DFT results

1. MoRh5 in P-62m: r²SCAN shear modulus 128 GPa, Young's modulus 335 GPa, Poisson coefficient 0.31, D_calc 12.1 g/cm^3, bulk modulus of elasticity 291 GPa, universal anisotropy 0.24
2. Ba2MgPd3Sb4 in P-4m2: r2SCAN+rVV10 shear modulus 29.1 GPa, Young's modulus 76.8 GPa, Poisson coefficient 0.32, D_calc 7.33 g/cm^3, bulk modulus of elasticity 71.6 GPa, universal anisotropy 0.10
3. K3MnO3Se in R3c: r²SCAN shear modulus 13.6 GPa, Young's modulus 35.1 GPa, Poisson coefficient 0.29, D_calc 2.83 g/cm^3, bulk modulus of elasticity 27.6 GPa, universal anisotropy 0.19
4. Sc2CoB6 in Pbam: r²SCAN shear modulus 189 GPa, Young's modulus 434 GPa, Poisson coefficient 0.15, D_calc 4.34 g/cm^3, bulk modulus of elasticity 203 GPa, universal anisotropy 0.20